When AuBrCuI [P3m1] is calculated with HSE06, the mean atomic volume is 28.8 Å³/atom.
We ran SevenNet-0 (machine-learned potential) on AlCrHfRu [F-43m] and found that its wavenumber of the lowest-lying optical phonon at the Brillouin zone centre (negative if imaginary) is 109.6 cm⁻¹.
When Rh$_{3}$Ta [I4/mmm] is calculated with r²SCAN, the elastic stiffness coefficient c$_{33}$ is 433.3 GPa, the elastic stiffness coefficient c$_{44}$ is 188.2 GPa, the Poisson's ratio (Voigt–Reuss–Hill average) is 0.275, the v$_{L}$ (polycrystal) is 5.851 km s⁻¹, the transverse elastic wave velocity in the polycrystal is 3.259 km s⁻¹ and the elastic-constant Debye temperature T$_{D}$ is 443.3 K.
When AmF$_{2}$O$_{2}$Rb [R-3m] (biaxially strained by +2.25% in the (11-20) plane) is calculated with GGA-PBEsol (remark: doubtful), the DOS near E$_{F}$ (about ±0.2 eV) is 0.925 states/eV per atom and the DOS spin polarization near E$_{F}$ is 100 %.
When indium nitride (+2.25% [1-100]/[11-20] shear strain) is calculated with r²SCAN (remark: doubtful: the gap is so narrow that the bands may be crossed or inverted), the calculated energy gap is 0.02 eV. As measured, unstrained InN (wurtzite, P63mc) has a band gap of 0.69 eV (298 K).
We ran HSE06 on Au2Ag6As [Immm] and found that its DOS near E$_{F}$ (about ±0.2 eV) is 0.250 states/eV per atom.
We ran HISS on C$_{14}$H$_{10}$N$_{4}$S$_{4}$ [P-1] (at 1 GPa) and found that its calculated energy gap is 0.00 eV.
When Al$_{3}$As$_{2}$In$_{3}$P$_{4}$ [P3m1] (biaxially strained by +1% in the (0001) plane) is calculated with GFN1-xTB (tight binding), the mean atomic volume is 24.0 Å³/atom.
When ordered Hg$_{0.5}$Cd$_{0.5}$S$_{0.25}$Te$_{0.75}$ [Pmmm] is calculated with MS2, the DOS near E$_{F}$ (about ±0.2 eV) is 0.337 states/eV per atom.
When TiRh2Al [Fm-3m] is calculated with LDA, the formation energy is -1.02 eV/atom.
We ran MACE-MPA-0 (machine-learned potential) on Al$_{5}$As$_{4}$GaSb$_{2}$ [P3m1] and found that its Hill-averaged shear modulus G$_{H}$ is 28.77 GPa, its Young's modulus E in the Hill approximation is 75.50 GPa, its elastic stiffness coefficient c$_{11}$ is 104.2 GPa, its elastic stiffness coefficient c$_{12}$ is 49.22 GPa, its elastic stiffness coefficient c$_{13}$ is 41.88 GPa and its elastic stiffness coefficient c$_{33}$ is 129.7 GPa.
We ran HISS on C$_{5}$H$_{5}$NO$_{3}$ [P-1] (remark: doubtful) and found that its harmonic average of the effective mass of holes over crystal directions is 4.735 m_e.
When GeHKO$_{2}$ [Cmcm] is calculated with GGA-PBEsol, the electron band mass is 2.28 m_e.
When CoNi$_{4}$ [I4/m] (+4.5% [110]/[001] shear strain) is calculated with HISS, the calculated energy gap is 0.00 eV.
We ran GGA-PBEsol on BGaZr$_{4}$ [P4/mcc] and found that its DOS near E$_{F}$ (about ±0.4 eV) is 1.067 states/eV per atom.
When Br$_{5}$CuK$_{4}$ [R3m] is calculated with r²SCAN, the mean atomic volume is 41.8 Å³/atom.